GLLB-SC run on W2SSeTe2 [P3m1], at 0.5 GPa finished: hole conductivity effective mass (directional harmonic mean) = 0.956 mₑ
r²SCAN run on Hf3TiO8 [I-42m], +2.4% uniaxial strain along [110] finished: hole conductivity effective mass (directional harmonic mean) = 1.715 mₑ, energy difference ΔE with respect to the unstrained lattice = -0.427 meV atom⁻¹, uniaxial stress (tension positive) = 0.394 GPa
LDA run on Hf3Si3N8 [Imm2] (remark: doubtful) finished: hole conductivity effective mass (directional harmonic mean) = 2.264 mₑ
PBE+D3(BJ) run on Hf5S6Se4 [Cm], -1% biaxial strain in the (001) plane finished: hole conductivity effective mass (directional harmonic mean) = 0.530 mₑ, energy difference ΔE with respect to the unstrained lattice = 2.402 meV atom⁻¹, mean in-plane stress (negative in compression) = -1.635 GPa